First-principles data

HSE06 hybrid DFT run on SrAs(11-20) surface (P-6m2, hexagonal), 9.6 Å thick layer (remark: doubtful: this k-mesh is coarse for a metal) finished: CBM depth below vacuum = 2.22 eV
HSE06 hybrid DFT run on HfTa5N6 (P-3m1, trigonal), V_Hf^0 defect, 48-atom supercell finished: density of states within about 0.4 eV of the Fermi energy = 0.230 states/eV per atom
HSE06 hybrid DFT run on BaAuGe(11-20) surface (P-6m2, hexagonal), 4.4 Å thick layer (remark: doubtful: it includes the strain energy of another functional's geometry) finished: surface energy σ = 0.69 J/m^2
PET-OMat-S (machine-learned potential) run on Y3AuZn2(110) surface (P4/mmm, tetragonal), 5.0 Å thick layer finished: surface energy σ = 0.92 J/m^2
rev-vdW-DF2 run on Tl2HgSe2(010) surface (Pbam, orthorhombic), 5.7 Å thick layer finished: calculated energy band gap = 1.10 eV
rVV10 run on W2MoVTe8 (Imm2, orthorhombic), Te_i^0 defect, 24-atom supercell finished: density of states within about 0.4 eV of the Fermi energy = 0.257 states/eV per atom, spin polarization near E_F = 0.10 %, total magnetic moment per cell = 0.298 μB, largest local spin magnetic moment μ_spin = 0.512 μB
rev-vdW-DF2 run on Y3Co2Al9 (Immm, orthorhombic), C_i^0 defect, 28-atom supercell finished: density of states within about 0.4 eV of the Fermi energy = 0.361 states/eV per atom
SOGGA run on Hf5PtZn4(101) surface (P4/mmm, tetragonal), 12.9 Å thick layer finished: work function = 4.05 eV
PET-MAD-S 1.6+D3(BJ) (machine-learned potential) run on NaClF2 (R-3m), (10-10) surface, 8.6 Å film finished: surface energy σ = 0.40 J/m^2
DFT-LDA run on La6In2Al (P-62m, hexagonal) (remark: doubtful: it includes the strain energy of another functional's geometry) finished: heat of formation = -0.31 eV atom⁻¹
HSE06 hybrid DFT run on K2PdS2 (Immm) finished: calculated min. direct gap = 2.846 eV
PET-OMAD-S (machine-learned potential) run on NbV2C (Cmcm, orthorhombic) finished: cell volume per atom = 11.6 Å^3/atom
HSE06+D3 run on WMoS3Se (Pmc2_1, orthorhombic), two-dimensional (2D) nanosheet, 2-layer-thick film finished: calculated min. direct gap = 1.910 eV
HSE06+D3 run on In8TeS2Se5 (Pm, monoclinic) finished: mean interlayer spacing ⟨d⟩ = 8.605 Å
BLYP run on CaRhN(110) surface (P4/mmm, tetragonal), 10.1 Å thick layer finished: work function = 2.84 eV
r2SCAN meta-GGA run on Au4Cu(101) surface (I4/mmm, tetragonal), 11.3 Å thick layer finished: surface energy σ = 1.18 J/m^2 [experiment: Cu0.2Au0.8 (alloy): mean surface energy 1.14 J/m² (1123 K)]